First-principles data

formula & symmetry & theory & shear modulus (VRH average) [GPa] & Hill Young's modulus EH [GPa] & second-order elastic constant C11 [GPa] & second-order elastic constant C12 [GPa] & second-order elastic constant C13 [GPa] & second-order elastic constant C33 [GPa] \\
\hline
chalcopyrite GaLiTe₂ & - & PET-OMAD-S (machine-learned potential) & 11.51 & 30.35 & 36.96 & 19.07 & 25.20 & 40.10 \\
AlRuTi & #107 & MACE-MPA-0 (machine-learned potential) & 69.91 & 181.2 & 234.1 & 111.5 & 112.4 & 197.9 \\